crystal  symmetry  method  result
Zr4CoNiAs2  Pm  r2SCAN  electrons per atom (filled shells, As 4s) 1.5; band centre from the Fermi level (filled shells, As 4s) -12.01 eV; electrons per atom (filled shells, As 4p) 3.8; band centre from the Fermi level (filled shells, As 4p) -4.13 eV
Ti11Sb5  I422, tetragonal  r2SCAN  electrons per atom (filled shells, Ti 3d) 3.0; band centre from the Fermi level (filled shells, Ti 3d) -1.34 eV; electrons per atom (filled shells, Sb 5s) 1.5; band centre from the Fermi level (filled shells, Sb 5s) -10.41 eV; electrons per atom (filled shells, Sb 5p) 3.8; band centre from the Fermi level (filled shells, Sb 5p) -3.81 eV